DFT results

Ag3NSeO3 [R3c], F on O's site, in equilibrium with the phases into which the crystal would decompose / r2SCAN with HSE06 band edges (remark: further charges may be stable) / formation energy with Fermi level in mid gap: 0.78 eV
Hf2(CN2)N2 [P-3m1], Sc on Hf's site, in equilibrium with the phases into which the crystal would decompose / r2SCAN with HSE06 band edges / formation energy with Fermi level in mid gap: 0.58 eV
Sr₂NbN₃ [C2/c, #15], interstitial niobium, at the defect's most favorable μ limit / r2SCAN with HSE06 band edges / formation energy with Fermi level in mid gap: 2.68 eV
Hf₂N₂S [P3̄m1, #164], niobium incorporated on the hafnium sublattice, at the defect's most favorable μ limit / r2SCAN with HSE06 band edges / formation energy with Fermi level in mid gap: 0.14 eV
1:2 ordered perovskite barium magnesium niobate, fluorine incorporated on the oxygen sublattice, 6i site at (0.17, 0.83, 0.67), under the growth conditions most favorable for the defect / r2SCAN with HSE06 band edges (remark: further charges may be stable) / formation energy with Fermi level in mid gap: -1.24 eV
Ba₂(BO₃)Br [P3̄m1, #164], potassium incorporated on the barium sublattice, Wyckoff position 2d (1/3, 2/3, 0.7), most favorable growth conditions for the defect / r2SCAN with HSE06 band edges (remark: further charges may be stable) / formation energy with Fermi level in mid gap: -0.31 eV
ZnBeGe₂N₄ [I4̄, #82], manganese incorporated on the zinc sublattice, at the chemical potentials of the host's decomposition phases / r2SCAN with HSE06 band edges / formation energy with Fermi level in mid gap: 0.72 eV
Li₃Zn₂SbO₆ [C2/m, #12], tungsten incorporated on the antimony sublattice, at the defect's most favorable μ limit / r2SCAN with HSE06 band edges / formation energy with Fermi level in mid gap: 0.67 eV
magnesium boron nitride (Mg₃BN₃) [P4/mmm, #123], manganese incorporated on the magnesium sublattice, 1a site (0, 0, 0), most favorable growth conditions for the defect / r2SCAN with HSE06 band edges (remark: further charges may be stable) / formation energy with Fermi level in mid gap: -0.51 eV
Ag₂MgGeO₄ [I4̄, #82], germanium on the magnesium site, at the chemical potentials of the host's decomposition phases / r2SCAN with HSE06 band edges (remark: further charges may be stable) / formation energy with Fermi level in mid gap: 0.43 eV
4M-yttrium fluoroselenide, fluorine on the selenium site, at (0.16, 0.25, 0.99), Wyckoff 2e, for the growth condition that minimizes the defect's E_f / r2SCAN with HSE06 band edges (remark: further charges may be stable) / formation energy with Fermi level in mid gap: 0.44 eV
Ca₂HfZrO₆ [P2₁/c, #14], zirconium on the hafnium site, at the defect's most favorable μ limit / r2SCAN with HSE06 band edges (remark: further charges may be stable) / formation energy with Fermi level in mid gap: 0.00 eV